Simulation summary

| Crystal | System | Theory | Remark | Result |
|---|---|---|---|---|
| V_O filled by one H in amorphous Sn-Zn-O, Sn:Zn = 1:2 | mean over sites, Fermi level at the conduction band minimum, against ½O2 and ½H2 | r2SCAN | a learned potential made the glass; not checked against measurements; some of its traps are shallow in r2SCAN, and may ionise in a larger cell | formation energy (charge -1) 4.55 eV |
| amorphous HfO2 on an amorphous InGaZnO4 substrate | O atom (bonded to 2 Ga at 1.91 to 2.02 Å and 2 In at 2.17 to 2.48 Å; 4.4 Å from the defect's centre; 4.4 Å into the amorphous InGaZnO4 from the interface) at an O vacancy (charge +2; 0.9 Å into the amorphous InGaZnO4 from the interface) in a stack | PBEsol ΔSCF on HSE06 geometries | atoms' shifts narrowly missed their lab check; one small model of the interface; includes a wider rearrangement of the stack | core-level O 1s binding-energy shift (relative to the same atom without the defect) 1.00 eV; initial-state part of the O 1s shift (relative to the same atom without the defect) 1.01 eV; final-state (screening) part of the O 1s shift (relative to the same atom without the defect) -0.01 eV |